OH-functionalized amorphous SiO2 (4.1 groups/nm²), reaction O-H* + SiMe(OMe)3 → O-SiMe(OMe)2* + MeOH (first ligand exchange), lateral cell size 1.45 nm² by HSE06-D3(BJ)//r²SCAN+rVV10 with a CCSD(T) cluster correction (remark: not checked against measurements; one patch of a glass that a learned potential made) → adsorption energy E_ads of the reactant (negative = exothermic) -1.33 eV, final-state energy with the by-product desorbed, referenced to the isolated reactants -0.90 eV, reaction energy ΔE from non-interacting reactants to adsorbed products, desorption not included -1.27 eV, energy of desorption of the volatile reaction product 0.37 eV
attack of two HF molecules in water that cleaves the In–O bond of In(OH)2(H2O)-OIn(OH)2(H2O) (a molecular model of In2O3), explicit solvation by 3 extra waters, 1 molar etchant in preassociated form, bond from metal to entering group formed first by B3LYP-D4/C-PCM (remark: this method missed its lab check; the metal has fewer neighbors than in many solids, so may react far more easily than its film; the metal may hold too few waters; ωB97M-V's barriers on metals are below measured ones; forms with a further bridge, which can be much lower, were left out) → free-energy increase ΔG at 25 °C between the two states identified by ωB97M-V as setting the barrier 36.5 kJ/mol
amorphous indium gallium zinc oxide with an atomic ratio of In:Ga:Zn = 1:2:1, O atom (bonded to 2 Ga and 1 Zn; 3.60 Å from the defect) at an O vacancy (charge +2; the missing O was bonded to 2 In and 1 Ga; nearest metals Ga at 2.0 Å, In at 2.0 Å, In at 2.9 Å, In at 3.4 Å and Ga at 3.5 Å) by LAK on r²SCAN geometries (remark: such values missed their lab check; a learned potential made the glass; includes a lasting rearrangement of the glass; the sign means little, as η is near 1) → C_Q(¹⁷O) 4.85 MHz
shorted thin-film capacitor of wurtzite-structured AlN(0001) with Ni-terminated NiSi2(001) as top and bottom electrodes, 8 cation planes thick, fluorite-type NiSi2 strained to fit the film, abrupt single-domain model, at the interface that the polarization points away from by r²SCAN+rVV10 (remark: not checked against measurements; an electrode reconstructed) → vertical distance between the outermost film cations and the electrode's surface plane 2.47 Å, Δz_buckling (first electrode layer) 0.15 Å, areal Bader charge density of the nearer half of the electrode 4.34 e/nm², Bader atomic charge averaged over the film's outermost N atoms -2.25 e, maximum protrusion of film nitrogen beyond the film's outermost cations 0.59 Å
hydroxylated m-ZrO2(-111) slab with 4.5 bridge-bonded OH per nm² of surface, C atom (in C5H7O2; bonded to O and 2 C; one of 2 alike) of reacted acetylacetone (enol) (split into C5H7O2 (on Zr) and H (on O)), at a coverage of 0.75/nm² by PBEsol ΔSCF on r²SCAN+rVV10 geometries (remark: its lab check passed, but had no case like this; other products may be lower; less sure, as electrons probably drifted into a level that the hole pulls down) → C 1s BE (vs. E_vac of the adsorbate-free surface, one-point calibration to experiment) 291.64 eV
gaseous HfOCl⁻, singlet, anion of: chlorooxohafnium by ωB97X-D3(BJ) → distance between Hf and O 1.768 Å, distance between Hf and Cl 2.448 Å, θ(Cl–Hf–O) 117 deg
the gas-phase ion-pair formation e⁻ + AlCl2(Me-amd) → AlCl2⁻ + Me-amd⁺ (rearranged) + e⁻, Me-amd: N,N'-dimethylacetamidinato by ωB97M-V//ωB97X-D3(BJ) (remark: not checked against measurements) → thermochemical threshold at 0 K 11.13 eV
cubic platinum [No. 225], suspended 0.64 nm diameter [110]-oriented nanowire, 6 atoms per unit cell by RPBE on rescaled PBEsol geometries → largest local magnetic moment on any atom 0.46 Bohr magnetons, algebraically smallest magnetic moment on any atom (largest moment defined as positive) 0.40 Bohr magnetons, sum of local magnetic moments per 6-atom cell 2.64 Bohr magnetons
reaction Al(Me-amd)Cl2* → AlCl2* + Me-amd* on Al-terminated θ-CuAl2(001), Me-amd: N,N'-dimethylacetamidinate by harmonic transition-state theory on rev-vdW-DF2 (remark: this method missed its lab check on barriers) → log₁₀ of the forward rate constant k_f (s⁻¹) at 200 °C 8.3, log₁₀ of the forward rate constant k_f (s⁻¹) at 300 °C 9.3, log₁₀ of the forward rate constant k_f (s⁻¹) at 400 °C 10.1, 300 °C reverse rate constant per site at unit coverages, log10(k/s⁻¹) 9.3, common logarithm of the reaction probability per molecule striking the surface from the gas at 300 °C 0.0
zinc oxide, Cu substituting for Zn neighboring a Zn vacancy, charge -2, spin 1/2, about Cs symmetry, nucleus: O with 3 Zn at 1.95 to 1.96 Å and 1 Cu at 2.08 Å, 2.08 Å from the atom with the most spin, mean of 2 alike by HSE06 → ¹⁷O hyperfine coupling (A_xx + A_yy + A_zz)/3 -23.4 MHz, b(¹⁷O) in A∥ = a + 2b -7.21 MHz, ¹⁷O quadrupole coupling constant 0.75 MHz, asymmetry parameter η 0.54, Voronoi atomic spin population ρ 0.036 electrons, s contribution to the site's PAW-sphere spin magnetisation 0.003 electrons
reaction Ti(N(CH3)2)(NH2)* → Ti(N(CH3)2)(NH)* + H* on N/Ti-terminated TiN(100) by rev-vdW-DF2 (remark: the barrier may be too low, as DFT didn't follow the whole path) → nitrogen-hydrogen distance in the activated complex (bond being broken) 1.44 Å, magnitude of the imaginary vibrational wavenumber at the saddle point, slab kept rigid 1228 cm^-1, q_ads(TS), net Bader charge -0.22 e, ZPE correction to E_a,fwd -0.15 eV
Si(100)-(2×1) with H-Si-Si-H surface dimers (one H per dimer atom), reaction MoO2Br2 → MoOBr2(H)* + O* (in which its Mo-O bond parts, with what it took from the surface in brackets), 1.18 nm² slab cell, gas phase at 10 Pa by transition-state theory on rev-vdW-DF2//r²SCAN+rVV10 (remark: this method missed its lab check on sticking probabilities) → Arrhenius parameter E_a for the rate constant from the adsorbed state at 250 °C 0.80 eV, decadic logarithm of the rate coefficient in s⁻¹ for reaction out of the adsorbed state at 250 °C 4.1, log10 of the rate constant of the reverse reaction in s⁻¹ at 250 °C -2.7, log10 of the reactive sticking probability at 250 °C -10.0
tetragonal P42/nmc ZrO2 with Y and Ta substituting 6.25% and 6.25% of the cations, respectively, in-plane cell vectors of the polar phase's (001) plane scaled by 0% biaxial strain, own orientation of lowest energy, one special quasi-random Zr28Y2Ta2O64 cell by r²SCAN+rVV10 (remark: this method missed its lab check) → ΔE relative to the polar Pca2_1 film 22.0 meV per formula unit
amorphous indium zinc oxide (In:Zn = 1:1 in atomic ratio) with interstitial hydrogen, average over samples by DD-PBE0 + transition-state theory with r²SCAN prefactors (remark: a learned potential made the glass; the activation energy is too high, to judge by measurements) → common logarithm of the defect's diffusion coefficient in cm² s⁻¹, charge state +1, 100 °C -17.3, common logarithm of the defect's diffusion coefficient in cm² s⁻¹, charge state +1, 200 °C -14.0, common logarithm of the defect's diffusion coefficient in cm² s⁻¹, charge state +1, 300 °C -11.9, common logarithm of the defect's diffusion coefficient in cm² s⁻¹, charge state +1, 400 °C -10.4
MoSi2 [I4/mmm], free-standing 0.39 nm thick (001) film, 3 atomic layers, both faces Si-terminated and cut 1.29 Å above the next Mo layer, 300 K, current along [110] by PBEsol on rescaled r²SCAN geometries (remark: not checked against measurements; the relaxation wasn't fully converged; functionals differ widely on its moments) → width-normalized ballistic conductance 7.77 G₀/nm, ballistic conductance normalised to cross-sectional area 1.54 ×10¹⁵ S/m², ratio of ballistic conductance per cross-sectional area to that of the bulk 12.7, fraction of bulk conductivity at the same constant scattering time 11.4
Gd-doped antipolar orthorhombic Pbca Hf0.5Zr0.5O2 with 6.25% Gd on the cation sites and 1.56% charge-compensating O vacancies on the O sites, in-plane cell vectors of the polar phase's (111) plane scaled by -1% biaxial strain, own orientation of lowest energy, one special quasi-random Hf15Zr15Gd2O63 cell by r²SCAN+rVV10 → O effective coordination number 3.4, mean bond length at O sites 2.136 Å
hydrogen-free a-SiOC containing 9 at.% carbon (Si42C10O64 cell), one Ar atom, lowest-energy site in one cell, centered 3.41 Å from the nearest atom of the pristine glass, shortest contact Ar–O 3.42 Å by r²SCAN on r²SCAN+rVV10 geometries (remark: not checked against measurements; the glass is a bond-switching model) → energy of solution from the gas phase (negative if energetically favourable) -0.08 eV
Hf0.5Zr0.5O2 in the tetragonal P42/nmc structure with Sr replacing 6.25% of the cations, charge-balanced by vacancies on 3.12% of the O sites, in-plane cell vectors of the polar phase's (001) plane scaled by 0% biaxial strain, own orientation of lowest energy, one special quasi-random Hf15Zr15Sr2O62 cell by r²SCAN+rVV10 (remark: the tetragonal cell is distorted, and is tetragonal only on average) → mean Born charge of strontium 2.60 e, mean Born charge of hafnium 5.21 e, mean Born charge of zirconium 5.31 e, mean Born charge of oxygen -2.63 e
Ru(PhEt)(chd) adsorbed on Ru(0001) precovered with 3.8 NH per nm², 1.59 nm² cell, PhEt: ethylbenzene, chd: 1,3-cyclohexadiene by r²SCAN+rVV10//rev-vdW-DF2 (remark: the same calculation in rev-vdW-DF2 missed its lab check on clean surfaces) → adsorption energy E_ads (negative = bound) -1.73 eV, adsorption energy penalty vs. the clean surface (positive = weaker binding) 0.66 eV
amorphous In-Ga-Zn oxide (In:Ga:Zn = 1:3:6), Zn atom (bonded to 4 O; 3.49 Å from the defect) at an O vacancy holding two H (charge +2; as one H on metal and a hydroxyl; the missing O was bonded to 1 In, 1 Ga and 2 Zn; nearest metals Ga at 1.9 Å, Zn at 2.0 Å, Zn at 2.2 Å, In at 3.1 Å and Ga at 3.5 Å) by LAK on r²SCAN geometries (remark: such values missed their lab check; a learned potential made the glass) → C_Q(⁶⁷Zn) 18.5 MHz
Si at the Ir(111)/TiN(111) coincidence interface with Ti-terminated TiN, one impurity atom per 1.02 nm², near-coincidence match of 16:13 surface cells, in-plane rotation 13.9°, misfit accommodated by straining TiN 0.8% and 0.8% by PBEsol (remark: the same calculation in r2SCAN missed its lab check; an idealized interface, with no sites tried inside the TiN; the conductor would break within itself first) → effect of solute on work of separation, per solute atom, Rice-Wang (positive = cohesion-enhancing, negative = embrittling), TiN-side fracture surface carrying the solute 0.16 eV
amorphous indium-zinc oxide (2:1 In:Zn), O atom (bonded to 3 In and 1 Zn; 3.63 Å from the defect) at interstitial H (charge -1; as a hydroxyl; nearest metals Zn at 2.2 Å, In at 2.6 Å, Zn at 2.9 Å, In at 3.1 Å and In at 3.1 Å) by r2SCAN (remark: such values missed their lab check; a learned potential made the glass; the structure isn't a minimum in HSE06; it may ionize in a larger cell; metals trap two of the electrons, and in HSE06 such forms are almost never as stable as charge +1; includes a lasting rearrangement of the glass) → C_Q(¹⁷O) 0.64 MHz, electric field gradient asymmetry parameter 0.58
unsupported (001) nanosheet comprising 4 cationic layers of orthorhombic Pca21-Hf0.5Zr0.5O2, polarization along c, alternating Hf and Zr planes, 1 F⁻ adsorbed on the positive surface and as many O replaced by F on the negative surface per 26 Å² cell by HSE06 on r²SCAN+rVV10 geometries (remark: this method missed its lab check; the k-mesh can miss a band edge) → ionisation energy from the bulk band edge (polarisation's positive face) 7.66 eV, IP (bulk VBM, P⁻ surface) 8.68 eV
gas-phase reaction Co(MeCp)2 + NH3 → Co(MeCp)(NH2) + MeCpH by PBE0-D3(BJ) (remark: a ground state's spin is unsure) → size of the imaginary frequency along the reaction coordinate at the transition state 683 cm^-1, internuclear distance of the partially broken N-H bond in the activated complex 1.544 Å, internuclear distance of the partially broken Co-C bond in the activated complex 3.051 Å, forming C-H bond length in the transition state 1.223 Å, forming Co-N bond length in the transition state 1.901 Å
the gas-phase dissociation HCN⁺ → CH + N⁺, parent molecule: hydrogen cyanide by ωB97M-V//ωB97X-D3(BJ) (remark: not checked against measurements) → 0 K dissociation energy 10.80 eV
ZrO2:Co (Pca2₁, 3.12% cation-site substitution, 1.56% of O sites vacant for charge balance), zero stress, one Zr31CoO63 special quasirandom structure (SQS) by HSE06 (remark: not checked against measurements) → cell parameter a 5.261 Å, b 5.056 Å, c 5.093 Å
cubic titanium carbide [No. 225], solute Mn atoms, chemical potentials bounded by the elemental phases or spontaneous vacancy formation, competing compounds not considered by PBEsol on r²SCAN geometries (remark: not checked against measurements) → Q_int (equilibrium, Ti-rich, from the most stable site) 5.22 eV, Q_int (equilibrium, C-rich, from the most stable site) 5.89 eV
single N atom on freestanding pristine 1L h-BN by r²SCAN+rVV10 (remark: r2SCAN+rVV10 missed the one such barrier measured; bonds of the sheet break open; changing places with one of the sheet's atoms may be far easier; changing places with one of the sheet's atoms is probably far easier) → E(TS) − E(sheet) − E(free atom) for passage through the sheet 2.36 eV, energy relative to ½ N2 (at the transition state for passing through) 7.14 eV
Al3Zr [Pm-3m], Al on Zr's site by r²SCAN + dilute-defect thermodynamics (remark: not checked against measurements) → effective energy of formation of the defect at low temperature, stoichiometric crystal 1.56 eV
gaseous BMe2Br by PBE0-D3(BJ) → permanent electric dipole moment 1.79 D, HOMO energy level -7.84 eV, calculated E_LUMO − E_HOMO 6.95 eV, zero point energy 203.6 kJ/mol, standard molar entropy at 298 K 332 J/(mol K), harmonic vibrational frequency of the most intense IR band 1073 cm^-1
the reaction C2* → 2 C* on Mo(111) by RPBE//rev-vdW-DF2 (remark: not checked against measurements) → surface reaction energy ΔE, each adsorbate in its own cell 0.76 eV
orthorhombic nickel monosilicide [No. 62], free-standing (100) slab, 3.07 nm thick,, 48-atomic-layer slab, Si-terminated on both sides, unrelaxed spacing of 0.87 Å to the subsurface Ni layer by RPBE on rescaled r²SCAN geometries (remark: not checked against measurements) → E − E_bulk per atom at 0 K 0.094 eV atom⁻¹, effective surface energy γ_eff at 0 K (excess energy per nominal area) 1.89 J/m^2